Formula & Space group & System & Theory & Result \\
\hline
(11-20)-oriented Cu$_5$Ni$_2$ surface & R-3m & film thickness 6.3 Å & PBE & net moment 0.10 μB per atom \\
rhombohedral NbNaO$_3$ & R3c & - & PET-OMAD-S (machine-learned potential) & highest zone-centre vibration of the computed cell 888.2 cm⁻¹ \\
Sn$_2$Zr$_2$S$_7$Se & Cm & neutral missing zirconium atom (v$_{Zr}$) (next to 5 S and 1 Se), 24-atom host supercell, chemical potentials taken from the elemental phases & PBE & defect formation energy 5.53 eV \\
wurtzite BAs & - & arsenic-site sulfur (S$_{As}$), biaxial ε$_∥$ = -2% on (0001), doping level 1/18 & MACE-MPA-0 (machine-learned potential) & substitution energy 0.07 eV \\